With r²SCAN, we obtain for Ti2Mo3CrC6 [P-6m2, #187] a largest atomic moment of 0.66 μB, a magnetisation of 0.00 T, a size of the spin polarisation at Fermi level of 0.00 % and a lead of parallel spins over the best other order of -8 meV per magnetic atom.

Calculations on Sr7Mn4O13 [P2_1/c, #14] with r2SCAN+U yield a largest atomic moment of 3.10 μB, a magnetisation of 0.00 T and a lead of parallel spins over the best other order of -106 meV per magnetic atom.

With r2SCAN+U, we obtain for AlWO3 [R3c, #161] a largest atomic moment of 1.47 μB, a magnetisation of 0.00 T and a lead of parallel spins over the best other order of -21 meV per magnetic atom.

With r2SCAN+U, we obtain for Ba4SrFeOs2O12 [P4, #75] a largest atomic moment of 3.85 μB, a magnetisation of 0.16 T and a lead of parallel spins over the best other order of -65 meV per magnetic atom.

With r²SCAN, we obtain for K12WO6 [Im-3m, #229] a largest atomic moment of 0.01 μB, a magnetisation of 0.02 T and a size of the spin polarisation at Fermi level of 27 %.

Calculations on Ti4VN3 [C2/m] with r²SCAN yield a largest atomic moment of 1.83 μB, a magnetisation of 0.00 T, a size of the spin polarisation at Fermi level of 0.00 % and a lead of parallel spins over the best other order of -117.2 meV per magnetic atom.

Calculations on KCoAs [P4/nmm, #129] with r²SCAN yield a largest atomic moment of 0.94 μB, a magnetisation of 0.00 T, a size of the spin polarisation at Fermi level of 0.00 % and a lead of parallel spins over the best other order of -20 meV per magnetic atom.

With r2SCAN+U, we obtain for Cu2PtO3 [Cccm] a largest atomic moment of 0.63 μB, a magnetisation of 0.00 T and a lead of parallel spins over the best other order of -29 meV per magnetic atom.

With r2SCANh, we obtain for Nb3V3O8 [P21/m] a largest atomic moment of 2.19 μB, a magnetisation of 0.00 T and a lead of parallel spins over the best other order of -95 meV per magnetic atom.

With r2SCAN+U, we obtain for FeMoO3 [R3c] (remark: the magnetic order is undecided) a largest atomic moment of 3.86 μB, a magnetisation of 0.00 T and a lead of parallel spins over the best other order of -203 meV per magnetic atom.

Calculations on Be4SbO7 [F-43m, #216] with r²SCAN yield a largest atomic moment of 0.14 μB, a magnetisation of 0.10 T, a size of the spin polarisation at Fermi level of 100 % and a lead of parallel spins over the best other order of 21 meV per magnetic atom.

With r²SCAN, we obtain for GdYO2Te [I4mm, #107] a largest atomic moment of 6.85 μB, a magnetisation of 0.00 T and a lead of parallel spins over the best other order of -2 meV per magnetic atom.

With r2SCAN+rVV10, we obtain for BiNF [R3m, #160] a largest atomic moment of 0.21 μB, a magnetisation of 0.00 T, a size of the spin polarisation at Fermi level of 0.00 % and a lead of parallel spins over the best other order of -13 meV per magnetic atom.

With r2SCAN+U, we obtain for Ac2CuO4 [I4/mmm, #139] a largest atomic moment of 0.60 μB, a magnetisation of 0.00 T and a lead of parallel spins over the best other order of -180 meV per magnetic atom.

With r2SCAN+rVV10, we obtain for KPbO3 [Pm-3m, #221] a largest atomic moment of 0.34 μB, a magnetisation of 0.15 T, a size of the spin polarisation at Fermi level of 99 % and a lead of parallel spins over the best other order of 22 meV per magnetic atom.

Calculations on NiS2O6F2 [P-3, #147] with r2SCAN+U+rVV10 (remark: the magnetic order is undecided) yield a largest atomic moment of 1.75 μB, a magnetisation of 0.17 T and a lead of parallel spins over the best other order of 0.0 meV per magnetic atom.